DFT results

[DFT (LDA)] wurtzite cadmium telluride (P63mc): elastic stiffness constant C33 = 76.11 GPa, elastic stiffness constant C44 = 11.33 GPa, polycrystalline Poisson's ratio ν (Hill average) = 0.369, longitudinal acoustic velocity (polycrystalline average) = 3.288 km/s, vt (polycrystal) = 1.500 km/s, ΘD (elastic) = 156.6 K [lab value: CdTe (F-43m): longitudinal speed of sound = 3.08 km/s, Debye temperature = 162.7 K (single crystal, from elastic constants); CdTe (zincblende, F-43m): Poisson's ratio = 0.41, transverse speed of sound = 1.7 km/s (300 K)]
[DFT (r2SCAN)] In2AlP3 (P3m1), on the lattice of In2AlAs3: elastic stiffness constant C33 = 108.3 GPa, elastic stiffness constant C44 = 32.68 GPa, polycrystalline Poisson's ratio ν (Hill average) = 0.185, longitudinal acoustic velocity (polycrystalline average) = 5.082 km/s, vt (polycrystal) = 3.159 km/s, ΘD (elastic) = 347.6 K